Computed values

- monoclinic zirconium dioxide in P2_1/c, nearest-neighbor F_O–Vac_O pair, charge 0, spin 1/2, on the O site with 4 Zr at a mean 2.21 Å and the O site with 3 Zr at a mean 2.09 Å, about C1 symmetry, nucleus: Zr with 7 O at 2.04 to 2.29 Å, 5.81 Å from the atom with the most spin: DD-PBE0 on HSE06 geometries (remark: not checked against measurements) quadrupole interaction constant eQV_zz/h for zirconium-91 -24.0 MHz
- ZrSiO4 in I41/amd, vacancy of Zr, charge -3, spin 1/2, about Cs symmetry, nucleus: Zr with 8 O at 1.97 to 2.38 Å, 2.37 Å from the atom with the most spin: HSE06 hybrid DFT (remark: this charge is never the stable one; the state is in doubt) quadrupole interaction constant eQV_zz/h for zirconium-91 -45.5 MHz, quadrupole asymmetry parameter 0.61, Voronoi spin population of the atom -0.009 electrons, l = 0 projected spin population in the atom's PAW sphere -0.002 electrons, p-projected spin magnetization within the atom's PAW sphere -0.001 electrons, Nd↑ − Nd↓ in the atom's PAW sphere -0.006 electrons
- HfZrO4 in Pc, vacancy of O next to a vacancy of O, polar orthorhombic phase, Hf and Zr in alternate (001) planes, charge -1, spin 1/2, on the O site with 2 Hf and 2 Zr at a mean 2.19 Å and the O site with 2 Hf and 2 Zr at a mean 2.19 Å, about C1 symmetry, nucleus: Zr with 5 O at 2.12 to 2.28 Å, with the most spin: DD-PBE0 on HSE06 geometries (remark: not checked against measurements; this charge is never the stable one) quadrupole interaction constant eQV_zz/h for zirconium-91 -24.9 MHz
- alpha-quartz silicon dioxide, nearest-neighbor Zr_Si–Vac_Si pair, charge -1, spin 1/2, about C1 symmetry, nucleus: Zr with 6 O at 1.96 to 2.42 Å, part of the defect, 2.42 Å from the atom with the most spin: PBEsol on HSE06 geometries quadrupole interaction constant eQV_zz/h for zirconium-91 -57.6 MHz, Voronoi spin population of the atom -0.005 electrons